Calculated properties

Formula	Space group	System	Theory	Remark	Result
CuAu-type NaBi	-	(110) facet, d_slab = 9.6 Å	AM05	-	surface energy 0.33 J/m2
HfSSe	P3m1, no. 156	freestanding sheet, 3 monolayers	r²SCAN	doubtful	ionization potential 5.96 eV
B32 LiAl	-	(110) facet, d_slab = 20.2 Å	r2SCAN+D3(BJ)	-	work function 4.11 eV
Co-Pt-Cu compound CoPtCu	P3m1, no. 156	point defect Ag_Cu, 25% Ag-doped	PBEsol	-	density of states within about 0.4 eV of the Fermi level 0.958 states/eV per atom; spin polarisation near the Fermi level -63.70 %; net spin moment of the cell 7.597 μB; largest spin moment on one atom 1.752 μB